rev-vdW-DF2 gives a single Re atom adsorbed on monolayer MoSe2 (prior to any reaction with the substrate) (remark: the same calculation in r2SCAN+rVV10 missed its lab check; rests on an intact structure that is metastable against reacting with the surface) an energy required to remove the adatom from the surface to vacuum as a free atom of 1.39 eV.
r2SCAN+rVV10 predicts that a single Nb adatom on Si(100)-(2×1), with one H on each dimer atom (including any reaction with the surface) (remark: this method missed its lab check; an atom lies within the surface; it reacts with the surface, and a lower structure may well be missing) has an energy required to remove the adatom from the surface to vacuum as a free atom of 4.08 eV.
RPBE predicts that a single Sb adatom on bare CoSi2(111), ending in a Si-Co-Si trilayer (prior to any reaction with the substrate) (remark: the same calculation in r2SCAN+rVV10 missed its lab check) has an energy required to remove the adatom from the surface to vacuum as a free atom of 3.28 eV.
PBEsol predicts that a lone zinc adatom on bare cubic-phase TaN(100) with a distorted structure (prior to any reaction with the substrate) (remark: the same calculation in r2SCAN+rVV10 missed its lab check; a soft, vacancy-free slab, unlike the real crystal) has an energy required to remove the adatom from the surface to vacuum as a free atom of 0.69 eV.